NbWMo₂S₈ (Pmm2) ([100]–[001] shear strain: +3%) was studied in GFN1-xTB (tight binding), where its electronic density of states near the Fermi level (within about 0.4 eV) equals 0.362 states/eV per atom, its strain energy per atom equals 2.758 meV per atom and its shear stress τ equals 1.725 GPa.
Within GGA-PBE, hexagonal MnTe is found to have a magnetic moment per atom of 0.00 μB per atom.
Within SevenNet-l3i5 (machine-learned potential), Cs2CuPBr6 (P4/mmm) (remark: without LO-TO splitting) is found to have an ω_max(Γ) of 228 cm^-1.
Ce₃ZrO₈ (C2/c) ((010) biaxial strain, ε = +1.2%) was studied in r2SCAN0, where its computed band gap equals 4.52 eV.
Within GFN1-xTB (tight binding), Al₅P₂As₃ (I4̄m2) (-2% [100] uniaxial strain) is found to have a strain energy per atom of 2.526 meV per atom and a σ (uniaxial, tension positive) of -1.907 GPa.
BAl₃Sb₄ (P4̄m2) was studied in PET-MAD-S 1.6 (machine-learned potential), where its volume per atom equals 26.4 A^3/atom.
BaCaTi2O6 (P4/mmm) (-1.6% uniaxial strain along [110]) was studied in GGA-PBE (remark: doubtful), where its orientationally averaged effective hole mass (harmonic average) equals 1.278 m_0.
SrAl2HfO6 (P4/mmm) (at 5 GPa) was studied in GGA-PBEsol, where its relative volume change equals -2.272 %.